Calculated properties

## aqueous cleavage of the Si-O bond of Si(OSi(OH)3)(OH)2-OSi(OH)3 (a cluster model of SiO2) by water, 3 additional explicit water molecules, pure water, associative mechanism
PBE0-D3(BJ)/SMD//B3LYP-D4 results
remark: this method missed its lab check
G(reactant complex) − G(separated reactants) at 25 °C: -13.0 kJ/mol
Gibbs free energy of the first intermediate (adduct) relative to the separated reactants at 25 °C: 72.8 kJ/mol
G_rel of intermediate 2 (adduct, 25 °C, reference: reactants at infinite separation): 70.7 kJ/mol
ΔG of the product complex vs. separated reactants (25 °C): 6.4 kJ/mol

## the aqueous cleavage of the Ge-O bond of GeCl3-OGeH3 (a cluster model of GeO2) by acid hydrolysis with H3O⁺, 3 further explicit waters, etchant at 1 mol/L, associative path
LC-ωPBE-D3(BJ)/SMD//B3LYP-D4 results
remark: this method missed its lab check
G(reactant complex) − G(separated reactants) at 25 °C: 38.7 kJ/mol
Gibbs energy of activation Δ‡G for TS1 measured from the isolated reactants (formation of the Ge-O bond, 25 °C): 64.9 kJ/mol
Gibbs free energy of the first intermediate (adduct) relative to the separated reactants at 25 °C: 66.5 kJ/mol
G_rel of intermediate 2 (adduct, 25 °C, reference: reactants at infinite separation): 71.3 kJ/mol
Gibbs energy of the third reaction intermediate (adduct) minus the summed Gibbs energies of the individual reactants at 25 °C: 54.3 kJ/mol
relative Gibbs energy of TS4 (Ge-O bond breaking, 25 °C, separated reactants set to zero): 69.3 kJ/mol

## the aqueous cleavage of the Si-Cl bond of Si(OSiH3)2(OH)-Cl (a cluster model of SiO2 with leftover Cl) by F⁻, 3 further explicit waters, etchant at 1 mol/L, associative path
LC-ωPBE-D3(BJ)/SMD//B3LYP-D4 results
remark: this method missed its lab check
G(reactant complex) − G(separated reactants) at 25 °C: 24.4 kJ/mol
Gibbs energy of activation Δ‡G for TS1 measured from the isolated reactants (formation of the Si-F bond, 25 °C): 36.1 kJ/mol
relative Gibbs energy of the intermediate adduct (25 °C, separated reactants taken as zero): 1.4 kJ/mol
Gibbs free energy of TS2 (Si–Cl bond cleavage) relative to the separated reactants at 25 °C: 9.4 kJ/mol
ΔG of the product complex vs. separated reactants (25 °C): -40.2 kJ/mol

## H3O⁺-assisted hydrolysis of Ge(OH)2F–OGe(OH)3 (a cluster mimicking GeO2) at the Ge–O bond in water, 3 extra explicit H2O, [etchant] = 1 M, associative pathway
PBE0-D3(BJ)/SMD//B3LYP-D4 results
remark: this method missed its lab check; probably too high, as the hydronium must stay beside the bond
G(reactant complex) − G(separated reactants) at 25 °C: 16.9 kJ/mol
Gibbs energy of activation Δ‡G for TS1 measured from the isolated reactants (formation of the Ge-O bond, 25 °C): 38.3 kJ/mol
Gibbs free energy of the first intermediate (adduct) relative to the separated reactants at 25 °C: 22.4 kJ/mol
ΔG‡(TS2, H transfer) measured from the separated reactants at 25 °C: 34.4 kJ/mol
G_rel of intermediate 2 (adduct, 25 °C, reference: reactants at infinite separation): 34.6 kJ/mol
Gibbs energy of the third reaction intermediate (adduct) minus the summed Gibbs energies of the individual reactants at 25 °C: 31.6 kJ/mol

## H3PO4-induced Si–N scission of Si(OSiH3)2(OH)-NHSiH3 (SiON cluster model) in water, 3 extra explicit H2O, [etchant] = 1 M, associative pathway
ωB97M-V/SMD//B3LYP-D4 results
remark: this method missed its lab check
G(reactant complex) − G(separated reactants) at 25 °C: 31.1 kJ/mol
Gibbs energy of activation Δ‡G for TS1 measured from the isolated reactants (formation of the Si-O bond, 25 °C): 39.7 kJ/mol
relative Gibbs energy of the intermediate adduct (25 °C, separated reactants taken as zero): 11.5 kJ/mol
Gibbs free energy of TS2 (Si–N bond cleavage) relative to the separated reactants at 25 °C: 16.6 kJ/mol
ΔG of the product complex vs. separated reactants (25 °C): -29.9 kJ/mol

## aqueous Si-Si cleavage reaction between H3PO4 and the Si(SiH3)F2-SiH3 cluster model of silicon, 3 extra explicit H2O, [etchant] = 1 M, associative pathway
LC-ωPBE-D3(BJ)/SMD//B3LYP-D4 results
remark: this method missed its lab check
G(reactant complex) − G(separated reactants) at 25 °C: 21.1 kJ/mol
relative Gibbs energy of the intermediate adduct (25 °C, separated reactants taken as zero): 29.6 kJ/mol
Gibbs free energy change from the separate reactants to transition state 2 (Si–Si bond rupture with 2 H transfers) at 25 °C: 103.0 kJ/mol
ΔG of the product complex vs. separated reactants (25 °C): -83.8 kJ/mol

## the aqueous cleavage of the Si-H bond of Si(AsH2)(SiH3)(OH)-H (a cluster model of silicon with arsenic) by F⁻, 3 further explicit waters, etchant at 1 mol/L, associative path
r2SCAN-D4/SMD//B3LYP-D4 results
remark: this method missed its lab check
G(reactant complex) − G(separated reactants) at 25 °C: 14.1 kJ/mol
Gibbs energy of activation Δ‡G for TS1 measured from the isolated reactants (formation of the Si-F bond, 25 °C): 37.7 kJ/mol
Gibbs free energy of the first intermediate (adduct) relative to the separated reactants at 25 °C: 22.7 kJ/mol
Gibbs free energy of TS2 (Si–H bond cleavage) relative to the separated reactants at 25 °C: 73.5 kJ/mol
Gibbs free energy of the second intermediate (bond cleaved, new group on the central atom) relative to the separated reactants at 25 °C: 51.9 kJ/mol
ΔG of the product complex vs. separated reactants (25 °C): -53.0 kJ/mol

## aqueous Si-Si cleavage reaction between HF and the Si(OH)3-SiH3 cluster model of silicon, 4 extra explicit H2O, [etchant] = 1 M, associative pathway
ωB97M-V/SMD//B3LYP-D4 results
remark: this method missed its lab check
G(reactant complex) − G(separated reactants) at 25 °C: 20.0 kJ/mol
Gibbs energy of activation Δ‡G for TS1 measured from the isolated reactants (formation of the Si-F bond, 25 °C): 58.2 kJ/mol
Gibbs free energy of the first intermediate (adduct) relative to the separated reactants at 25 °C: 37.2 kJ/mol
ΔG(separated reactants → TS2) for Si–Si bond cleavage at 25 °C: 66.0 kJ/mol
Gibbs free energy of the second intermediate (bond cleaved, new group on the central atom) relative to the separated reactants at 25 °C: 54.3 kJ/mol
ΔG(separated reactants → H-transfer TS3) at 25 °C: 58.8 kJ/mol

## aqueous Si-Si cleavage reaction between HF and the SiH(SiH3)(OH)-SiH3 cluster model of silicon, 3 extra explicit H2O, [etchant] = 1 M, associative pathway
ωB97M-V/SMD//B3LYP-D4 results
remark: this method missed its lab check
G(reactant complex) − G(separated reactants) at 25 °C: 21.7 kJ/mol
relative Gibbs energy of the intermediate adduct (25 °C, separated reactants taken as zero): 59.1 kJ/mol
Gibbs free energy change from the separate reactants to transition state 2 (Si–Si bond rupture with 2 H transfers) at 25 °C: 84.7 kJ/mol
ΔG of the product complex vs. separated reactants (25 °C): -96.4 kJ/mol

## aqueous etch step in which H2O, aided by the H2PO4⁻ ion, breaks the Si-O bond of the SiO2 model cluster Si(OH)3-OSiH3, 3 extra explicit H2O, [etchant] = 1 M, associative pathway
ωB97M-V/C-PCM//B3LYP-D4 results
remark: this method missed its lab check
G(reactant complex) − G(separated reactants) at 25 °C: 9.3 kJ/mol
Gibbs energy of activation Δ‡G for TS1 measured from the isolated reactants (formation of the Si-O bond, 25 °C): 49.3 kJ/mol
Gibbs free energy of the first intermediate (adduct) relative to the separated reactants at 25 °C: 42.0 kJ/mol
ΔG‡(TS2, H transfer) measured from the separated reactants at 25 °C: 50.5 kJ/mol
G_rel of intermediate 2 (adduct, 25 °C, reference: reactants at infinite separation): 42.1 kJ/mol
G(TS3, Si-O breaking + H transfer) − G(separated reactants) at 25 °C: 52.7 kJ/mol

## HF2⁻-induced splitting of Y(OH)2(H2O)-OY(OH)2(H2O) (Y2O3 model cluster) at its Y–O bond under aqueous conditions, microsolvated by 3 extra waters, 1 mol/L etchant, metal binds the entering ligand first
LC-ωPBE-D3(BJ)/SMD//B3LYP-D4 results
remark: this method missed its lab check; includes the metal's uptake of water; the metal may hold too few waters; forms with a further bridge, which can be much lower, were left out
G(reactant complex) − G(separated reactants) at 25 °C: -56.7 kJ/mol
Gibbs energy of activation Δ‡G for TS1 measured from the isolated reactants (formation of the Y-F bond, 25 °C): -37.4 kJ/mol
relative free energy ΔG of IM1 at 25 °C (bond still intact, new ligand other than water at the metal centre, separated reactants taken as zero): -97.7 kJ/mol
relative free energy of TS2 at 25 °C (Y-F bond formation, separated reactants taken as zero): -61.0 kJ/mol
Gibbs free energy of the second intermediate (bond intact, new non-water ligand on the metal) relative to the separated reactants at 25 °C: -120.0 kJ/mol
Gibbs energy ΔG of the Y–O bond-breaking transition state TS3 at 25 °C referenced to infinitely separated reactants: -78.9 kJ/mol

## OH⁻-induced splitting of Hf(OH)2F-OHf(OH)3 (HfO2 model cluster) at its Hf–O bond under aqueous conditions, microsolvated by 3 additional H2O, c(etchant) = 1 mol/L, bond hydrolysis
ωB97M-V/SMD//B3LYP-D4 results
remark: this method missed its lab check; includes the metal's uptake of water; the metal may hold too few waters; forms with a further bridge, which can be much lower, were left out
G(reactant complex) − G(separated reactants) at 25 °C: -165.3 kJ/mol
Gibbs free energy of activation for Hf–O bond cleavage at 25 °C relative to the separated reactants: -108.5 kJ/mol
ΔG of the product complex vs. separated reactants (25 °C): -113.1 kJ/mol